Calculated properties

## amorphous Ga₂O₃ (a-Ga₂O₃), Ga atom (bonded to 4 O; 2.89 Å from the defect) at interstitial H (charge -1; as H on metal; nearest metals Ga at 1.6 Å, Ga at 2.0 Å, Ga at 2.7 Å, Ga at 2.9 Å and Ga at 2.9 Å)
LAK on r²SCAN geometries results
remark: such values missed their lab check; a learned potential made the glass; usually not the lowest form at this charge
C_Q(⁷¹Ga): -17.1 MHz

## Ga-Zn-O in the amorphous phase (Ga:Zn at. ratio 2:1), Ga atom (bonded to 4 O at 1.82 to 1.88 Å) (the lower in coupling of 2 such), defect-free, quenched sample 8
r²SCAN with semicore states results
remark: such values missed their lab check; a learned potential made the glass
C_Q(⁷¹Ga): -20.9 MHz